Computed values

Q: What does r2SCAN+rVV10 give for bis(ethylcyclopentadienyl)ruthenium adsorbed on a full inhibitor layer of 3-hexyne (bound by hexyne + H* → C6H11*; 3.0 per nm²) on hydroxylated m-ZrO₂(-111), bridging OH coverage 4.5 nm⁻² (supercell area of 1.33 nm²)?
A: The minimum interatomic distance between C of the adsorbed molecule and H of the inhibitor layer is 2.56 Å, the Ru height of the precursor above the pristine layer's top heavy atom is 3.4 Å and the net Bader charge of the adsorbed molecule is 0.01 e.

Q: What does r2SCAN+rVV10 give for Mo(CO)6 adsorbed on a full inhibitor layer of (dimethylamino)trimethylsilane (bound by SiMe3(NMe2) → SiC5H14N* + ½ H2; 2.0 per nm²) on clean (110) surface of tungsten (supercell area of 1.48 nm²) (remark: it binds more strongly between the inhibitors)?
A: The minimum interatomic distance between C of the adsorbed molecule and H of the inhibitor layer is 2.66 Å, the Mo height of the precursor above the pristine layer's top heavy atom is 2.2 Å and the net Bader charge of the adsorbed molecule is -0.07 e.

Task: estimate the r2SCAN+rVV10 result for bis(ethylcyclopentadienyl)ruthenium adsorbed on a full inhibitor layer of 2,2,6,6-tetramethyl-3,5-heptanedione (enol) (bound by Hthd → C11H19O2* + ½ H2; 1.3 per nm²) on clean (111) surface of copper (supercell area of 1.48 nm²) (remark: the inhibitors move aside, over an unknown barrier).
Answer: minimum interatomic distance between C of the adsorbed molecule and H of the inhibitor layer 2.50 Å, Ru height of the precursor above the pristine layer's top heavy atom 0.5 Å and net Bader charge of the adsorbed molecule -0.01 e

Q: What does r2SCAN+rVV10 give for dicarbonyl(methylcyclopentadienyl)(nitrosyl)molybdenum adsorbed on a full inhibitor layer of acetylacetone (enol) (bound by Hacac + NH2* → C5H7O2* + NH3; 3.4 per nm²), less one molecule per cell, on amorphous Si₃N₄ with 4.3×10¹⁴ cm⁻² NH₂ and 4.3×10¹⁴ cm⁻² NH (supercell area of 1.16 nm²) (remark: one patch of a glass that a learned potential made; the slab has a lower form)?
A: The minimum interatomic distance between C of the adsorbed molecule and H of the inhibitor layer is 2.50 Å, the Mo height of the precursor above the pristine layer's top heavy atom is 1.4 Å and the net Bader charge of the adsorbed molecule is -0.01 e.